First-principles data

- α-In2Se3-type monolayer of Ga2S3 in its polar form, the polar form is taken with its fourfold metal below and sixfold above, doped by two symmetric gates, carriers at 300 K, atoms held fixed, steps are vacuum above minus below, each extrapolated to the plane midway between the outermost atoms: r2SCAN+rVV10 (remark: not checked against measurements) electrostatic potential step at p = 10×10¹³ cm⁻² -1310.9 mV, electrostatic potential step at p = 3×10¹³ cm⁻² -1513.3 mV, electrostatic potential step at p = 1×10¹³ cm⁻² -1568.7 mV, potential step at zero carrier density -1596.2 mV, ΔV at n_e = 1×10¹³ cm⁻² -1596.5 mV, ΔV at n_e = 3×10¹³ cm⁻² -1594.1 mV
- ion-pair production in the gas phase (e + RuO(OH) → Ru(OH)⁺ + O⁻ + e): r2SCAN-D4//ωB97X-D3(BJ) (remark: not checked against measurements; a ground state's spin is unsure) thermochemical threshold E_th(0 K) 11.57 eV
- He–Fe pair (neutral atoms, isolated), lowest state found, E(AB) − E(A) − E(B): scalar-relativistic ωB97M-V (remark: not checked against measurements) pair potential V(r) at r = 1.2 Å 4.191 eV, pair potential V(r) at r = 1.3 Å 2.981 eV, pair potential V(r) at r = 1.4 Å 2.288 eV, pair potential V(r) at r = 1.5 Å 1.694 eV, pair potential V(r) at r = 1.6 Å 1.315 eV, pair potential V(r) at r = 1.8 Å 0.875 eV
- fluorine substituting for oxygen in amorphous indium gallium zinc oxide (In:Ga:Zn = 2:1:3), n-type limit (E_F at the CBM), references ½F2 and ½O2: HSE06 (relaxed in HSE06) (remark: a learned potential made the glass; not checked against measurements) standard deviation of the formation energy over sites, charge state +1 0.48 eV
- P21/c Hf0.5Zr0.5O2 with 12.5% of the cations replaced by Sc, charge-balanced by O vacancies at 3.12% site concentration, ε_xx = ε_yy = 0% referred to the polar phase's (001) plane, this phase's own lowest-energy orientation, one SQS realization, Hf14Zr14Sc4O62: PBEsol (remark: not checked against measurements) pseudocubic lattice parameter, shortest axis 5.038 Å, intermediate axis length of the pseudocubic unit cell 5.209 Å, maximum pseudocubic lattice parameter 5.283 Å
- InGaZnO4 in P2/m, vacancy of O next to a vacancy of Zn, Ga and Zn ordered in rows, charge +1, spin 1/2, on the O site with 2 Ga and 2 Zn at a mean 1.99 Å, about C1 symmetry, nucleus: In with 6 O at 2.13 to 2.21 Å, 2.21 Å from the atom with the most spin: HSE06 quadrupolar coupling constant C_Q of ¹¹⁵In 149 MHz, asymmetry parameter η 0.27, ∫(ρ↑ − ρ↓) dV over the atom's Voronoi cell -0.006 electrons, spin-up minus spin-down s occupation in the atom's PAW sphere -0.005 electrons, N_p↑ − N_p↓ in the atom's PAW sphere -0.006 electrons, N_d↑ − N_d↓ in the atom's PAW sphere 0.001 electrons
- fluorinated monoclinic HfO2(-111) with a surface F density of 18.3 × 10¹⁴ cm⁻², O atom (bonded to H and C, and to Hf of the surface; donating an H bond to F) of intact adsorbed EtOH, θ = 0.76 nm⁻²: PBEsol ΔSCF on r2SCAN+rVV10 geometries (remark: its lab check passed, but had no case like this; the surface is metastable, as it has a lower form; a bond of the surface opens) O 1s binding energy (referenced to the vacuum level of the adsorbate-free surface, calibrated to one measured line) 539.73 eV, oxygen 1s core-electron binding energy shift (ΔCEBE) from the same level in the substrate 1.90 eV
- Ca/Si co-substituted wurtzite AlN with cation-site fractions of 16.7% Ca and 16.7% Si, zero external stress, random alloy modelled by one Al32Ca8Si8N48 SQS, no domain walls: r2SCAN+rVV10 (remark: not checked against measurements; functionals disagree widely) e33 1.04 C/m2
- a free-standing (11-20) film of 10 cation layers cut from wurtzite (P63mc) ZnO, with 2 H2O taken up on each face per 29 Å² cell: r2SCAN+rVV10 (remark: not checked against measurements; sensitive to the arrangement of H) average bond length d_avg in cation layer 1 counted from the side where the vacuum level is higher 1.975 Å, average bond length d_avg in cation layer 2 counted from the side where the vacuum level is higher 1.972 Å, average bond length d_avg in cation layer 3 counted from the side where the vacuum level is higher 1.970 Å, average bond length d_avg in cation layer 4 counted from the side where the vacuum level is higher 1.969 Å, average bond length d_avg in cation layer 5 counted from the side where the vacuum level is higher 1.969 Å, average bond length d_avg in cation layer 6 counted from the side where the vacuum level is higher 1.969 Å
- Al2Sc in Fd-3m, randomly placed Sc vacancies, 5.9 per 100 lattice sites, or 18% of the Sc sites: PBEsol typical nearest-neighbour Sc–Sc separation 3.28 Å, typical d_NN(Sc→Al) 3.06 Å, typical nearest-neighbour Al–Al separation 2.64 Å
- Zn2SiO4 glass, reaction Si-O + H2O → Si-OH + H-O of one molecule with one Si-O bond, at one 1.6 Å bond picked for a low transition state, with the attacked Si bonded to 4 O, and the leaving O to 1 Si and 1 Zn at an angle of 109° to the bond, with the molecule beside it, before it reacts: r2SCAN+rVV10 (remark: a learned potential made the glass; other bonds change too) interatomic distance from the attacked Si center to the leaving-group O 1.60 Å, distance between the attacked Si and the O of the molecule 3.40 Å, d(O_molecule–H_transferred) 1.03 Å, O(leaving)–H(transferred) distance 1.43 Å
- an O vacancy in a stack of monoclinic HfO2(010) between Pt(111) electrodes, 2.1 Å from the electrode's outer plane at interface 2, at a site bonded to 3 Hf + 1 Pt, 9.4×10¹³ per cm²: r2SCAN (remark: one site in one model) defect-to-electrode electron transfer (Bader charge analysis) 0.85, nearest Hf-Hf distance spanning the vacancy 3.24 Å